Computed values

Within r2SCAN meta-GGA, Ga4NbO8 (C2/m) is found to have a net moment of 0.00 μB per atom.
LiSrVF6 (P312) was studied in r2SCAN+U, where its net moment equals 0.22 μB per atom.
Within r2SCAN meta-GGA, Nb6CoSn2 (P-62m) is found to have a net moment of 0.00 μB per atom.
CdMnH2F8 (C2/m) was studied in r2SCAN+U+rVV10, where its net moment equals 0.25 μB per atom.
Within r2SCAN meta-GGA, Li2AgP2O7 (C2/c) is found to have a net moment of 0.00 μB per atom.
Rh2FeSi (P4/mmm) was studied in r2SCAN meta-GGA, where its net moment equals 0.94 μB per atom.
Within r2SCAN meta-GGA, Co2Pt9Zn (P4/mmm) is found to have a net moment of 0.49 μB per atom.
Zn2InRuO6 (C2/c) was studied in r2SCAN meta-GGA, where its net moment equals 0.00 μB per atom.
Within r2SCAN meta-GGA, Ti6Pt5Zn (C2/m) is found to have a net moment of 0.00 μB per atom.
Within r2SCAN meta-GGA, Fr2AgF8 (I4/mmm) is found to have a net moment of 0.00 μB per atom.
Ti4BBi2 (I4/mcm) was studied in r2SCAN meta-GGA, where its net moment equals 0.00 μB per atom.
CsCl-type TiCo was studied in r2SCAN meta-GGA, where its net moment equals 0.45 μB per atom.
U4Re7Si6 (Im-3m) was studied in r2SCAN meta-GGA, where its net moment equals 0.14 μB per atom.
TlAg2HfCl8 (P-1) was studied in r2SCAN+rVV10, where its net moment equals 0.00 μB per atom.
Y6RuSb2 (P-62m) was studied in r2SCAN+rVV10, where its net moment equals 0.11 μB per atom.
Mo5CrSi2 (P-4m2) was studied in r2SCAN meta-GGA, where its net moment equals 0.09 μB per atom.
Within r2SCAN meta-GGA, Rh5Pt7 (C2/m) is found to have a net moment of 0.51 μB per atom.
CuCrHfSe4 (Imma) was studied in r2SCAN meta-GGA, where its net moment equals 0.00 μB per atom.
Within r2SCAN meta-GGA, VFePt2 (P4/mmm) is found to have a net moment of 0.00 μB per atom.
CsPuTe2 (R-3m) was studied in r2SCAN+rVV10, where its net moment equals 1.25 μB per atom.
Ca6Ga2Sb (Immm) was studied in r2SCAN meta-GGA, where its net moment equals 0.12 μB per atom.
Ca2Sc3Sb4 (P2_1/c) was studied in r2SCAN+rVV10, where its net moment equals 0.10 μB per atom.
Within r2SCAN meta-GGA, V2InSn2 (Cmce) is found to have a net moment of 0.00 μB per atom.
La2MgNi9 (R3m) was studied in r2SCAN meta-GGA, where its net moment equals 0.17 μB per atom.